Computed values

[HSE06] trigonal In4P3As in P3m1: theoretical direct band gap = 1.050 eV